Crystal  Space group  experiment  Method  Result
Lu3InS4  Pm-3m  -  SevenNet-0 (machine-learned potential)  G_Hill 18.70 GPa; Hill Young's modulus E_H 52.01 GPa; c11 166.3 GPa; c12 35.51 GPa; c44 5.14 GPa; Poisson's ratio from the Hill-averaged bulk and shear moduli 0.391
ScInN2  P4/mmm  -  PET-MAD-S 1.6 (machine-learned potential)  G_Hill 125.2 GPa; Hill Young's modulus E_H 309.2 GPa; c11 389.4 GPa; c12 75.38 GPa; c13 124.8 GPa; c33 324.8 GPa
cubic indium(III) nitride  -  InN (P63mc): Vickers hardness = 11.2 GPa  DFT-r2SCAN  G_Hill 55.08 GPa; Hill Young's modulus E_H 146.1 GPa; energy relative to wurtzite 13.05 meV per atom; Poisson's ratio from the Hill-averaged bulk and shear moduli 0.326; Vickers hardness (empirical model) 8.317 GPa; longitudinal wave velocity of the polycrystalline aggregate 5.579 km s⁻¹
Li2HfMoO6  R3  -  PET-OMAD-S (machine-learned potential)  G_Hill 68.29 GPa; Hill Young's modulus E_H 169.4 GPa; c11 191.8 GPa; c12 50.82 GPa; c13 70.06 GPa; c33 219.8 GPa
Cr2Nb3N5  P-6m2  -  PET-OMat-S (machine-learned potential)  G_Hill 156.4 GPa; Hill Young's modulus E_H 391.3 GPa; c11 478.1 GPa; c12 132.1 GPa; c13 116.7 GPa; c33 692.2 GPa
ordered BaHf0.5Ti0.5O3  Fm-3m  -  DFT-PBE  G_Hill 101.7 GPa; Hill Young's modulus E_H 251.9 GPa; c11 292.9 GPa; c12 94.81 GPa; c44 103.4 GPa
Mg4SnSiO8  P3m1  -  DFT-PBEsol  G_Hill 40.16 GPa; Hill Young's modulus E_H 107.3 GPa; c11 149.8 GPa; c12 78.98 GPa; c13 62.46 GPa
In2GaAl3As6  P3m1  -  DFT-r2SCAN  G_Hill 37.70 GPa; Hill Young's modulus E_H 95.43 GPa; c11 121.8 GPa; c12 45.78 GPa; c13 32.21 GPa